Simulation summary

TaC (space group Fm-3m, no. 225), silicon interstitial by PBEsol on r2SCAN geometries (remark: not checked against measurements) → solution energy of Si relative to bulk Si 7.27 eV
aqueous conversion of [MoCl(OH)4(H2O)]⁻ (distorted octahedral, triplet) to [MoCl(OH)4]⁻ (trigonal bipyramidal, triplet), reaction balanced with liquid water by ωB97M-V/SMD//B3LYP-D4 with no outer waters (remark: not checked against measurements) → standard Gibbs energy change (ΔG°, 25 °C) -10.3 kJ mol⁻¹
ferroelectric LiTaO3, tungsten interstitial by r2SCAN with HSE06 band edges (remark: a lower state may be missing; spin-orbit coupling matters here, and is left out; less sure for a partly filled d or f shell; a charge may not be stable; the host's gap is unsure; the guest may have taken a host atom's site) → (2+/3+) defect level above the top of the valence band 4.08 eV, (2+/3+) defect level below the bottom of the conduction band 1.36 eV, (+/2+) defect level above the top of the valence band 4.30 eV, (+/2+) defect level below the bottom of the conduction band 1.14 eV
4H-SiC, interstitial carbon paired with the nitrogen interstitial, 4H polytype, charge -1, on the C site with 4 Si at 1.89 Å, atom: C with 2 C at 1.52 to 1.56 Å and 2 Si at 1.72 to 1.97 Å, part of the defect by HSE06 ΔSCF on r2SCAN geometries (remark: such values missed their lab check) → C 1s core-level binding energy shift relative to the average over C sites in the perfect crystal -1.14 eV
thermal ALD of Mo3Si on Si-terminated Mo3Si(110) from MoI4, then SiHCl3, then H2, doses: 10 Pa for 2 s then 100 Pa for 10 s then 100 Pa for 10 s, with 5 s purges by a mean-field microkinetic model on RPBE//rev-vdW-DF2 (worse than guessing on published processes) (remark: this model missed its lab check; growth from the precursor alone may be false; unlimited, CVD-like growth from an endless supply of gas, off the film's composition) → net Mo deposition per ALD cycle at 200 °C 27 atoms/nm², net Si deposition per ALD cycle at 200 °C 0.26 atoms/nm², net Mo deposition per ALD cycle at 300 °C 1500 atoms/nm², net Si deposition per ALD cycle at 300 °C 1.1 atoms/nm², net Mo deposition per ALD cycle at 400 °C 18000 atoms/nm², net Si deposition per ALD cycle at 400 °C 3.6 atoms/nm²
bare Mo(110) slab, surface Mo atom (bonded to 10 Mo, and to Hf of the adsorbate; 0.1 Å above the adsorbate-free surface's top heavy atom) beside intact adsorbed HfCp2Me2, surface coverage 0.89 nm⁻² by RPBE ΔSCF on r2SCAN+rVV10 geometries (remark: its lab check passed, but had no case like this; partly dissociated, with a bond stretched by over 18%; at best metastable, as a reacted form is lower) → Mo 3d5/2 core-level binding energy relative to E_F (calibrated against one experimental peak) 227.74 eV, molybdenum 3d5/2 core-electron binding energy shift (ΔCEBE) from the same level in the substrate -0.15 eV
bare ruthenium (0001) substrate, band of the wag of NH2 bonded to N and Ru (one mode per cell) at the reacting site after the step N2H4 → NHNH2* + H* (N2H4 dissociates at a bond to H), lateral cell size 1.0 nm² by r2SCAN+rVV10 (remark: such values missed their lab check in r2SCAN+rVV10; the product may have lower forms) → vibrational frequency in the harmonic approximation 1060 cm^-1, ω_harm (D in place of H) 780 cm^-1
Si0.5Ge0.5(100), with OH on each dimer's Si and H on its Ge, on alternate sides of the row, etch step (*Ge)(*GeH)(*Si)Si(OH) + H2O(g) + H2O(g) → (*GeH)(*Si)Si(OH)2 + *GeH + H2O(g) (H2O breaking the Si-Ge back bond, with a second H2O as the proton's relay), at the Si that starts bonded to O at 1.66, Si at 2.36, Ge at 2.39 and Ge at 2.47 Å, whose 2.39 Å bond breaks, 1.22 nm² cell by r2SCAN+rVV10 (remark: this method missed its lab check on barriers; a higher saddle may lie on the way; a lower path may exist; one random arrangement of the alloy) → forward barrier from the adsorbed state 1.69 eV, barrier height relative to the separated reactants 0.33 eV, backward activation energy E_a,b (adsorbed products as reference) 1.37 eV
a-ZrO2 on a-Al2O3, O atom (bonded to 2 Al at 1.77 to 1.83 Å and 1 Zr at 2.15 Å; 0.1 Å into the amorphous Al2O3 from the interface) in a stack by r2SCAN ΔSCF on HSE06 geometries (remark: atoms' shifts narrowly missed their lab check; one small model of the interface; includes this model's interface dipole) → O 1s BE shift (reference: mean peak position inside the amorphous ZrO2 film) 0.85 eV
a-InGaZnO4 (low density, 5.53 g/cc), In atom (bonded to 6 O; to 5 O without the defect; 3.98 Å from the defect) at an O vacancy holding one H (charge -1; as H on metal; the missing O was bonded to 1 In and 2 Zn; nearest metals Zn at 1.2 Å, In at 1.9 Å, Zn at 2.1 Å, Ga at 3.1 Å and Zn at 3.7 Å) by HSE06 on r2SCAN geometries (remark: such values missed their lab check, which had only other elements; a learned potential made the glass; metals trap two of the electrons, and in HSE06 such forms are almost never as stable as charge +1; includes a lasting rearrangement of the glass) → C_Q(¹¹⁵In) 227 MHz
first transition state in the aqueous oxidation of the Ge-Si bond of GeH(GeH3)(SiH3)-SiH3 (a cluster model of SiGe) by HO2⁻, 3 further explicit waters, etchant at 1 mol/L, multistep oxidation; at this point: Si-O forms by B3LYP-D4/C-PCM → Ge–Si distance to the leaving group 2.384 Å, magnitude of the unstable-mode frequency 47 cm^-1
Ni2Si (space group Pnma, no. 62), nickel vacancy, 4c nickel site, first neighbor a silicon atom 2.29 Å away by PBEsol + dilute-defect thermodynamics (remark: not checked against measurements) → effective energy of formation of the defect at low temperature, stoichiometric crystal 0.93 eV